Calculations on Mg substituting for Ti in CaTi2O4 [Cmcm] (1 in 12) with r²SCAN yield a substitution energy of -0.3 eV.

With r²SCAN, we obtain for Zr_Sn in ordered chalcopyrite SnZnP2 (site fraction 1/8) a substitution energy of -1.1 eV.

Calculations on Nb_V in tetragonal zircon VBiO4 [I4_1/amd, No. 141] (site fraction 1/6) with r²SCAN (remark: doubtful) yield a substitution energy of -0.3 eV.

With r²SCAN+SOC, we obtain for Au_Ag (site 2 of 4) in AlAg [Fmm2, No. 42] (site fraction 1/12) a substitution energy of -0.7 eV.

With MACE-MPA-0 (machine-learned potential), we obtain for Cu_Mg in chalcopyrite SnMgSb2 (site fraction 1/10) a substitution energy of 0.9 eV.

With r²SCAN+SOC, we obtain for Pt_Au in A15 AuTa3 (site fraction 1/8) (remark: doubtful: it includes the strain energy of another functional's geometry) a substitution energy of -1.5 eV.

With GAM, we obtain for Cs substituting for Ba (12-fold site) in Ba3Ti4O9 [R-3m] (1 in 6) (remark: doubtful: it includes the strain energy of another functional's geometry) a substitution energy of 1.7 eV.

Calculations on Sb substituting for Cu in Cu2SiS3 [Cmc21] (1 in 12) with r²SCAN+rVV10 yield a substitution energy of 3.1 eV.

With GGA-PBEsol, we obtain for Hf_Zr in Ti2ZrN3 [P-3m1, No. 164] (site fraction 1/8) a substitution energy of 0.0 eV.

Calculations on Ag substituting for Au in LiAuC2 [P-6m2] (1 in 12) with GGA-PBEsol yield a substitution energy of 0.6 eV.

Calculations on Na_Zr in WC-type ZrTe (site fraction 1/18) with rev-vdW-DF2 (remark: doubtful: it includes the strain energy of another functional's geometry) yield a substitution energy of 1.2 eV.

With HSE06, we obtain for Cu_Pd in Al3Pd2PtZr3 [P31m, No. 157] (site fraction 1/6) a substitution energy of 1.6 eV.